Calculated properties

F impurity at the Σ9 (221)[11̄0] symmetric tilt grain boundary in face-centered cubic Rh, A = 0.87 nm² per solute | PBEsol (remark: the same calculation in r2SCAN missed its lab check) | ΔE_seg for the most stable segregation site, bulk Rh substitutional reference (negative = attractive): -1.27 eV
elementary step NH₃* + O* → NH₂* + OH* on Al/Sc-terminated Al₃Sc(111) | optB88-vdW//rev-vdW-DF2 (remark: the same calculation in rev-vdW-DF2 missed its lab check) | E_act vs. separately adsorbed reactants: 1.26 eV
tetragonal (P42/nmc) Hf0.5Zr0.5O2 with Ga on 6.25% of the cation sites and compensating vacancies on 1.56% of the O sites, clamped to the polar phase's (111) plane at 0% biaxial strain, in its own lowest orientation, one quasi-random Hf15Zr15Ga2O63 cell | LDA (remark: the same calculation in r2SCAN+rVV10 missed its lab check; the tetragonal cell is distorted, and is tetragonal only on average) | energy relative to the polar orthorhombic Pca2_1 film: 2.8 meV per formula unit
two-step (AB) thermal ALD of Ir on single-crystal Ir(111), A = Ir(CH₂CHCH₂)₃, B = O₂, doses: 10 Pa for 2 s then 100 Pa for 10 s, with 5 s purges | a mean-field microkinetic model on rev-vdW-DF2 (worse than guessing on published processes) (remark: this model missed its lab check; the precursor already loosens a ligand as it lands; the model has no sink for the precursor's carbon, so any that stays limits growth; self-limited growth) | net Ir GPC at 200 °C: 1.8 atoms/nm² | net Ir GPC at 300 °C: 1.8 atoms/nm²
amorphous InGaZnO₄ cooled from the melt at 3 K/ps, Zn atom (bonded to 4 O; 3.26 Å from the defect) at an O vacancy holding one H (charge -1; as H on metal; the missing O was bonded to 2 Ga and 1 Zn; nearest metals Ga at 1.6 Å, Zn at 1.7 Å, Ga at 2.1 Å, Ga at 3.1 Å and Zn at 3.5 Å) | HSE06 on r2SCAN geometries (remark: such values missed their lab check; a learned potential made the glass; it may ionize in a larger cell; metals trap two of the electrons, and in HSE06 such forms are almost never as stable as charge +1) | zinc-67 quadrupolar coupling C_Q: -19.8 MHz
the gas-phase dissociative ionization e⁻ + Cu(NH2)(acac) → Cu(NH2) + acac⁺ (rearranged) + 2 e⁻, acac: acetylacetonato | r2SCAN-D4//ωB97X-D3(BJ) (remark: not checked against measurements) | reaction threshold energy from thermochemistry at 0 K: 12.06 eV
A15 Mo₃Sn, after r2SCAN structural relaxation | r2SCAN + spin-orbit coupling | G/A (ballistic) across (001): 0.769 ×10¹⁵ S/m² | G/A (ballistic) across (110): 0.740 ×10¹⁵ S/m² | G/A (ballistic) across (111): 0.738 ×10¹⁵ S/m²
bare silicon (001) wafer surface, 2×1 reconstructed, reaction BH3(g) → BH2* + H* (dissociative adsorption; BH2 goes to the Ge atom and H to the Si atom) at the two atoms of one dimer (bare Si and bare Ge), 2.36 nm² surface cell | RPBE//r2SCAN+rVV10 (remark: not checked against measurements; other bonds change too) | ΔE_rxn from the separated reactants to the product: -1.31 eV
CH3CH2CH3 adsorbed on Si-terminated ZrSi2(021) (axes c < a < b) | optB88-vdW//rev-vdW-DF2 (remark: the same calculation in rev-vdW-DF2 missed its lab check) | chemisorption or physisorption energy (negative if bound): -0.37 eV | formation energy w.r.t. CH₄(g) + H₂(g): 0.97 eV
silicon (Si), (C_Si + Cᵢ) complex, charge 0, spin 1, about D2d symmetry, nucleus: Si with 4 Si at 2.35 Å, 5.49 Å from the atom with the most spin, mean of 8 alike | HSE06 | spin density integrated over the atom's Voronoi cell: 0.012 electrons | local s-channel spin population (PAW-sphere projection): 0.001 electrons | integrated p spin density inside the atomic PAW sphere: 0.003 electrons
OH-terminated α-cristobalite SiO₂(101) bearing 4.9 single Si–OH groups per square nanometer, Cl atom (in Cl3Si; bonded to Si; one of 3 alike) of the adsorbed product of the step O-SiMe3* + SiCl4 → O-SiCl3* + SiMe3Cl (earlier: SiMe3(NMe2) binds at O-H and loses NMe2 as HNMe2), adsorbed at an areal density of 0.61/nm² | PBEsol ΔSCF on r2SCAN+rVV10 geometries (remark: not checked against measurements; the product may have lower forms) | E_B(Cl 2p3/2) − E_B(Cl 2p3/2, Cl bonded to Si in SiCl₄ gas): -0.52 eV
a-InGaZnO (In:Ga:Zn = 2:1:3), O atom (bonded to 1 In and 3 Zn; 3.57 Å from the defect) at an O vacancy (charge +2; the missing O was bonded to 1 In, 1 Ga and 2 Zn; nearest metals Zn at 2.1 Å, Zn at 2.1 Å, In at 2.4 Å, Ga at 2.6 Å and In at 3.0 Å) | LAK on r2SCAN geometries (remark: such values missed their lab check; a learned potential made the glass) | ¹⁷O NMR quadrupolar coupling parameter C_Q: -1.43 MHz
beta-Si3N4 (P63/m), As on N's site, 6h N site, charge +2, As relaxed off the site, like an interstitial beside a vacancy, no free-carrier scattering, 1e20 defects/cm³, averaged over directions | PBEsol (partly with r2SCAN force constants) + T-matrix and Boltzmann transport (remark: the same calculation in r2SCAN missed its lab check on dopants that give free carriers; the defect's scattering is probably a little low; this method makes the pure crystal's conductivity far too high) | phonon thermal conductivity at 300 K with mean free paths limited to 20 nm by boundary scattering: 14.3 W m-1 K-1 | phonon thermal conductivity at 300 K with mean free paths limited to 100 nm by boundary scattering: 23.0 W m-1 K-1 | phonon thermal conductivity at 300 K with mean free paths limited to 1000 nm by boundary scattering: 32.1 W m-1 K-1
Si•(Si₂O) dangling bond near the SiO₂/Si₀.₇₅Ge₀.₂₅(001) interface with the Si₀.₇₅Ge₀.₂₅ held to the Si in-plane lattice, 0.7 Å into the Si0.75Ge0.25 from interface 2, total charge -1, reaction: Si-H + H in a bond of the channel → bare Si + H2 | HISS (remark: one path at one site in one model; the bonds that change differ from those named; the products have a lower arrangement; the same calculation in HSE06 missed its lab check) | energy of the final state relative to the neutral dangling bond alone, H2 in the gas and an electron at the conduction edge of Si0.75Ge0.25: 0.88 eV
In in place of one Si atom 4.2 Å below the Ru/Si-terminated CsCl-type RuSi(110) surface | BEEF-vdW on rescaled rev-vdW-DF2 geometries (remark: the same calculation in rev-vdW-DF2 missed its lab check on pure metals) | reaction energy of In-for-Si substitution by InH₃ gas, with 3/2 H₂(g) and solid Si as by-products: 0.26 eV
Mn at the coincidence interface of Ir(111) with β-Si3N4(0001), substituting on the most open Ir site, one solute atom per 1.60 nm², matched at 25:3 surface cells, rotated by 30°, Si3N4 strained by 3.2% and 3.2% | r²SCAN (remark: not checked against measurements; an idealized interface, with no sites tried inside the Si3N4) | segregation energy ΔE_seg from a bulk Ir substitutional site (negative if bound): -0.48 eV